crystal, symmetry, theory, computed energy gap [eV]
orthorhombic BaSr3Pd2Ag6Ga8, Fmm2, HSE, 0.00